[r2SCAN] tetragonal Ra2Fe2O5 (space group No. 139): formation energy from the elements = -2.16 eV atom⁻¹